Computed values

Q: What does ωB97M-V/C-PCM//B3LYP-D4 give for the aqueous cleavage of the Ge-Si bond of Ge(OH)2-Si on an edge of a ten-atom cage cut from silicon and capped with H, as on a (100) face, with Si elsewhere (a cluster model of SiGe) by F⁻ (associative pathway, 3 additional explicit waters, etchant concentration 1 mol/L) (remark: this method missed its lab check; no saddle was found, so a constrained structure stands in for it)?
A: The ΔG(isolated reactants → transition state 2) for cleavage of the Ge–Si bond at 25 °C is 80.4 kJ/mol.

Q: What does r²SCAN-D4/SMD//B3LYP-D4 give for aqueous-phase Si–O bond scission by HF + H3O⁺ in the SiO2 model cluster Si(OSiH3)2F-OSiH3 (3 additional explicit water molecules, 1 M preassociated etchant, associative pathway) (remark: this method missed its lab check; in ωB97M-V/SMD it lies below a neighboring minimum, so is no barrier from that side)?
A: The ΔG(separated reactants → TS2) at 25 °C (H transfer) is 52.7 kJ/mol.

Task: estimate the ωB97M-V/SMD//B3LYP-D4 result for the aqueous cleavage of the Ti-N bond of Ti(OH)3-NHTi(OH)3 (a cluster model of the oxidised surface of a nitride of Ti) by NH3 (3 further explicit waters, etchant at 1 mol/L, a path on which the metal first binds the new group) (remark: this method missed its lab check; no saddle was found, so a constrained structure stands in for it; includes the metal's uptake of water; the metal may hold too few waters; forms with a further bridge, which can be much lower, were left out).
Answer: ΔG(isolated reactants → transition state 2) for cleavage of the Ti–N bond at 25 °C -17.2 kJ/mol

Task: estimate the LC-ωPBE-D3(BJ)/SMD//B3LYP-D4 result for the aqueous cleavage of the Ge-O bond of Ge(GeH3)3-OGeH3 (a cluster model of germanium's native oxide) by HF with H3O⁺ (3 additional explicit water molecules, 1 M preassociated etchant, associative pathway) (remark: this method missed its lab check; no saddle was found, so a constrained structure stands in for it).
Answer: ΔG(isolated reactants → transition state 2) for cleavage of the Ge–O bond at 25 °C 5.5 kJ/mol

Task: estimate the LC-ωPBE-D3(BJ)/SMD//B3LYP-D4 result for the aqueous cleavage of the Sn-O bond of Sn(CH3)2(OH)-OSn(OH)2CH3 (a cluster model of a tin-oxo resist) by H2O2 (keeping its O-O bond) (3 additional explicit water molecules, 1 M etchant, pathway in which the metal first binds the incoming group) (remark: this method missed its lab check; no saddle was found, so a constrained structure stands in for it; includes the metal's uptake of water; the metal may hold too few waters; forms with a further bridge, which can be much lower, were left out).
Answer: ΔG(isolated reactants → transition state 2) for cleavage of the Sn–O bond at 25 °C 13.9 kJ/mol

Q: What does ωB97M-V/C-PCM//B3LYP-D4 give for acid attack by aqueous H3O⁺ on the silicon nitride model cluster SiF3-NHSiF3 with hydrolysis of its Si–N bond (associative pathway, 3 additional explicit waters, etchant concentration 1 mol/L) (remark: this method missed its lab check; in ωB97M-V/SMD it lies below a neighboring minimum, so is no barrier from that side; probably too high, as the hydronium must stay beside the bond)?
A: The ΔG(separated reactants → TS2) at 25 °C (H transfer) is 69.0 kJ/mol.

Task: estimate the ωB97M-V/SMD//B3LYP-D4 result for aqueous W-O scission with HF as the etching species (WO2(OH)-OWO2OH cluster for WO3) (1 additional explicit water molecule(s), 1 M etchant, pathway starting with coordination of the new group to the metal) (remark: this method missed its lab check; the vibrations don't confirm a saddle; includes the metal's uptake of water; the metal may hold too few waters; forms with a further bridge, which can be much lower, were left out).
Answer: ΔG(isolated reactants → transition state 2) for cleavage of the W–O bond at 25 °C 12.1 kJ/mol

Q: What does ωB97M-V/SMD//B3LYP-D4 give for the aqueous cleavage of the Si-O bond of Si(OSiH3)(OH)2-OSiH3 (a cluster model of SiO2) by HF2⁻ (2 further explicit waters, etchant at 1 mol/L, associative path) (remark: this method missed its lab check; in ωB97M-V/SMD it lies below a neighboring minimum, so is no barrier from that side)?
A: The ΔG(separated reactants → TS2) at 25 °C (H transfer) is 30.9 kJ/mol.

Task: estimate the ωB97M-V/SMD//B3LYP-D4 result for the wet-etch step in which aqueous OH⁻ breaks the Al-As bond of the AlAs cluster model Al(OH)2(H2O)-AsH2 (hydrolysis reaction, 3 additional explicit waters, etchant concentration 1 mol/L) (remark: this method missed its lab check; in ωB97M-V/SMD it lies below a neighboring minimum, so is no barrier from that side; includes the metal's uptake of water; the metal may hold too few waters).
Answer: ΔG(separated reactants → TS2) at 25 °C (H transfer) -58.6 kJ/mol

Q: What does ωB97M-V/C-PCM//B3LYP-D4 give for the aqueous cleavage of the Si-Br bond of Si(SiH3)3-Br (a cluster model of silicon after a halogen's etch) by water (1 further explicit water, in pure water, associative path) (remark: this method missed its lab check; no saddle was found, so a constrained structure stands in for it)?
A: The Gibbs free energy of TS2 (Si–Br bond cleavage with H transfer) relative to the separated reactants at 25 °C is 62.5 kJ/mol.

Q: What does r²SCAN-D4/SMD//B3LYP-D4 give for the aqueous cleavage of the In-O bond of In(OH)2(H2O)-OZn(OH)(H2O)2 (a cluster model of an oxide of In, Ga, Zn or Sn, such as IGZO or ITO) by H2O2 (keeping its O-O bond) (3 additional explicit water molecules, 1 M etchant, pathway in which the metal first binds the incoming group) (remark: this method missed its lab check; in ωB97M-V/SMD it lies below a neighboring minimum, so is no barrier from that side; includes the metal's uptake of water; the metal may hold too few waters; forms with a further bridge, which can be much lower, were left out)?
A: The ΔG(separated reactants → TS2) at 25 °C (H transfer) is -30.5 kJ/mol.

Task: estimate the r²SCAN-D4/SMD//B3LYP-D4 result for the oxidation of the Ge–Ge bond in the germanium cluster model Ge(OH)F2–GeH3 by peracetic acid in aqueous solution (stepwise oxidative pathway, 1 M etchant, 3 added explicit waters) (remark: this method missed its lab check; in ωB97M-V/SMD it lies below a neighboring minimum, so is no barrier from that side).
Answer: ΔG(separated reactants → TS2) at 25 °C (H transfer) 35.3 kJ/mol

Q: What does ωB97M-V/C-PCM//B3LYP-D4 give for the aqueous cleavage of the Si-O bond of Si(OH)3-OAs(OH)2 (a cluster model of arsenic-doped oxide) by HF with HCl (3 additional explicit water molecules, 1 M preassociated etchant, associative pathway) (remark: this method missed its lab check; in ωB97M-V/SMD it lies below a neighboring minimum, so is no barrier from that side)?
A: The ΔG(separated reactants → TS2) at 25 °C (H transfer) is 27.0 kJ/mol and the Gibbs free energy of TS3 (H transfer) relative to the separated reactants at 25 °C is 28.5 kJ/mol.

Q: What does PBE0-D3(BJ)/SMD//B3LYP-D4 give for the aqueous cleavage of the Si-Si bond of SiHF2-SiH3 (a cluster model of silicon) by NH2O⁻ (3 further explicit waters, etchant at 1 mol/L, associative path) (remark: this method missed its lab check; in ωB97M-V/SMD it lies below a neighboring minimum, so is no barrier from that side)?
A: The Gibbs free energy of TS2 (Si–O bond formation) relative to the separated reactants at 25 °C is -8.3 kJ/mol and the Gibbs free energy of TS3 (H transfer) relative to the separated reactants at 25 °C is -12.1 kJ/mol.

Task: estimate the ωB97M-V/SMD//B3LYP-D4 result for the aqueous cleavage of the Si-O bond of Si(CH2CH2CF3)(OH)2-OSiH3 (a cluster model of a low-k film or a silane's monolayer) by HF (3 further explicit waters, etchant at 1 mol/L, associative path) (remark: this method missed its lab check; in ωB97M-V/SMD it lies below a neighboring minimum, so is no barrier from that side).
Answer: ΔG(separated reactants → TS2) at 25 °C (H transfer) 50.7 kJ/mol and Gibbs energy ΔG of the Si–O bond-breaking transition state TS3 at 25 °C referenced to infinitely separated reactants 47.7 kJ/mol

Task: estimate the r²SCAN-D4/SMD//B3LYP-D4 result for Si-Si bond cleavage in SiH2(SiH3)-SiH3 (a cluster model of silicon) by F⁻ in aqueous solution (associative pathway, 2 additional explicit waters, etchant concentration 1 mol/L) (remark: this method missed its lab check; no saddle was found, so a constrained structure stands in for it).
Answer: Gibbs free energy ΔG at 25 °C of the second transition state, in which the Si–Si bond breaks, referenced to infinitely separated reactants 90.2 kJ/mol